At the GGA-PBEsol level, a Ge_As center (next to 4 Al) in GaAl5N3As3 [#156] (site fraction 1/12) shows a density of states N(E) averaged over approximately EF ± 0.4 eV of 0.133 states/eV per atom.
At the PBE+D3(BJ) level, an Al_Zr center in TaZrSe4 [#15] (25% Al-doped) shows a density of states N(E) averaged over approximately EF ± 0.4 eV of 0.370 states/eV per atom.
At the MEAM (force field) level, a Fe2CoMn(110) slab [#123] (film thickness 3.9 Å) shows a surface energy γ of 2.0 J m-2.
At the GGA-PBEsol level, a Cs2CuNbSe4(100) slab [#70] (film thickness 4.3 Å) shows a work function Φ of 3.6 eV.
According to LAK, ordered NbMoS0.5Se3.5 [#156] has a density of states N(E) averaged over approximately EF ± 0.4 eV of 0.360 states/eV per atom.
According to r²SCAN, the (001) surface of PtNi3 [C2/m] (8.5 Å film) has a calculated band-gap energy of 0.0 eV.
At the GGA-PBEsol level, a Sb_Pb center (site 2 of 2) in ordered PbGe2.5Si2.5 [#156] (site fraction 1/6) shows a unit cell dimension a of 4.066 Å, a lattice parameter c of 20.20 Å, an avg. dopant–NN distance (3 neighbors) of 2.540 Å and a lattice volume change on a per-atom basis of -0.026 %.
At the GGA-PBEsol level, the (110) surface of RuGe [Pm-3m] (12.7 Å film) shows a surface energy γ of 1.5 J m-2.
According to r²SCAN, a NiZnSe2(11-20) slab [#166] (film thickness 7.2 Å) has a work function Φ of 4.8 eV.
According to MACE-MPA-0 (machine-learned potential), the (11-20) surface of ZrNbN2 [P-6m2] (4.6 Å film) has a surface energy γ of 2.2 J m-2.
According to PBE+D3(BJ), a sheet of LuTlAsCl [R3m] (1 layer) has a ⟨dNN⟩ of 2.819 Å, a distance between the outermost atomic planes of 4.964 Å and a unit cell dimension a of 4.002 Å.
According to RPBE, ordered LiTa0.5Nb0.5O3 [#146] has an atomic volume of 11 A^3/atom.
At the GGA-PBE level, the (001) surface plane of calcium tin oxide (CaSnO3) [#62] (film thickness 11.2 Å) shows a surface energy γ of 1.1 J m-2.
According to rVV10, a two-dimensional crystal of boron nitride (BN) [#187] (3 monolayers) has a ⟨dNN⟩ of 1.455 Å, a distance between the outermost atomic planes of 6.654 Å and a mean interlayer distance of 3.327 Å.
At the optB86b-vdW level, a Na_Li center in LiC [#71] (site fraction 1/16) (remark: doubtful: it includes the strain energy of another functional's geometry) shows a substitution energy E_sub of 0.8 eV.
According to MACE-MPA-0 (machine-learned potential), PdAuSn8 [#21] (remark: without LO-TO splitting) has a highest phonon wavenumber at q = 0 (without LO–TO splitting) of 138 cm⁻¹.
At the RPBE level, the (11-20) surface plane of copper indium telluride (CuInTe2) [#156] (film thickness 8.8 Å) (remark: doubtful: it includes the strain energy of another functional's geometry) shows a surface energy γ of 0.1 J m-2.
According to GGA-PBEsol, a β-tin(IV) nitride(0001) slab [#176] (film thickness 3.4 Å) has a surface energy γ of 0.9 J m-2.
According to DFT-LDA, NbWMo2O8 [#1] has a formation enthalpy of -2.5 eV atom⁻¹.
At the r²SCAN level, an InBP2(11-20) slab [#156] (film thickness 3.6 Å) shows an ionization energy of 5.4 eV.
At the GGA-PBEsol level, a F_O center (4-fold site) in monoclinic hafnium dioxide (site fraction 1/16) shows a substitution energy E_sub of 2.2 eV.
According to PBE0@PBE, a zinc-blende Si0.5Ge0.5(110) slab (9.8-Å-thick slab passivated with hydrogen) has an E_vac − E_CBM of 2.8 eV.
At the PBE+D3(BJ) level, a two-dimensional crystal of zirconium ditelluride (ZrTe2) [#164] (5 monolayers) shows a ⟨dNN⟩ of 2.889 Å, a distance between the outermost atomic planes of 29.90 Å and a mean interlayer distance of 6.558 Å.
According to PET-OMAD-S (machine-learned potential), a Sn_P center (site 1 of 2) in niobium phosphide (NbP) [#44] ((100)-oriented, in-plane biaxial strain of -3%, 1 of 18 sites doped) has a substitution energy E_sub of 3.4 eV.
At the DFT-LDA level, FeNiSi4 [#166] shows a lowest q = 0 optical phonon frequency ν_opt (minus sign if imaginary) of 115.4 cm⁻¹.
At the GGA-PBE level, a neutral H_i center in ordered Ge1.5Si1.5N4 [#44] (28-atom cell, μi = μi(pure element)) shows an energy of formation of 2.8 eV.
According to HSE06@PBE, a C_N center (site 1 of 2) in β-germanium(IV) nitride [#176] (site fraction 1/16) has a calculated energy gap between occupied and unoccupied states of 2.041 eV, a total spin magnetic moment of the cell of 1 Bohr magnetons and a largest on-site spin moment of 0.245 Bohr magnetons.
According to GGA-PBEsol, the (100) surface of Ag2Se [Cmcm] (4.6 Å film) has a ⟨dNN⟩ of 2.476 Å, an extent of the slab's atomic coordinates along the surface normal of 3.757 Å and a shortest interatomic contact of 2.458 Å.
At the GGA-PBEsol level, Ag4Br3Cl [Pm-3m] shows a ⟨ε∞⟩ of 6.224, a direction-averaged n(0) of 2.495 and an optical birefringence (extraordinary minus ordinary) of 0.000.
According to PBE0@PBE, the (001) surface of MgZnO2 [I41/amd] (10.6 Å film) has an E_vac − E_CBM of 2.4 eV.
At the PBE+D3(BJ) level, the (010) surface of Al4P3As [Cm] (5.9 Å film) shows an E_vac − E_CBM of 5.2 eV.
According to LAK, KRbCrF6 [F-43m] has a largest on-site spin moment of 2.075 Bohr magnetons and an alloy formation enthalpy from the Fm-3m parent compounds Rb2CrF6 and K2CrF6 of 5.526 meV/atom.